According to TASK, RbLiBr2 in Immm (at 6 GPa) has a computed bandgap energy of 7.15 eV.